DFT results

zircon-type scandium orthophosphate / r2SCAN+D3 / highest Γ phonon frequency (with NAC) 1210 cm-1
skutterudite LaRu₄Sb₁₂ / PBEsol, at 300 K with vibrations, on the crystal relaxed again in that / volume per atom 24 Å³/atom
spinel mercury chromium sulfide / vdW-DF-cx / enthalpy of formation -0.6 eV/atom
Ru2VSi (space group Fm-3m) / revPBE+D3 / enthalpy of formation -0.7 eV/atom